Formula & Case & Theory & Remark & Initial-state ΔBE(O 1s) vs. the O mean in the defect-free film [eV] & O 1s binding energy shift without final-state effects, relative to the same atom in the absence of the defect [eV] \\
\hline
amorphous InGaZnO4 & O atom (bonded to 2 In and 1 Zn; 2.93 Å from the defect) at interstitial H (charge -1; as H on metal; nearest metals Zn at 1.6 Å, In at 1.9 Å, Zn at 2.5 Å, Ga at 3.5 Å and Ga at 3.5 Å) & r2SCAN meta-GGA & not checked against measurements; a learned potential made the glass; usually not the lowest form at this charge; without the cell's charged background, about 0.2 eV higher per unit of positive charge; with the core hole its sign may differ & -0.48 & -0.06 \\
amorphous In-Ga-Zn oxide (In:Ga:Zn = 1:3:6) & O atom (of a hydroxyl; neighbours Ga at 1.87 Å (which has 5 O), Zn at 2.05 Å (4 O); H at 1.022 Å; 1.02 Å from the defect) at interstitial H (charge +1; as a hydroxyl; nearest metals Ga at 2.4 Å, Ga at 2.5 Å, Zn at 2.6 Å, Zn at 2.7 Å and Ga at 2.9 Å) & r2SCAN meta-GGA & not checked against measurements; a learned potential made the glass; without the cell's charged background, about 0.2 eV higher per unit of positive charge; with the core hole its sign may differ & 0.69 & 1.23 \\